Simulation summary

At the r2SCAN+rVV10 level, the reaction C2H5* → H* + C2H4(g) (β-hydride elimination; the group's β H atom goes to a surface Sb atom that is bonded to its site) at two bonded surface atoms (Al-C2H5 and bare Sb) on otherwise clean AlSb(110) (1.61 nm² cell) shows a d_H-Sb (new bond, final state) of 1.70 Å.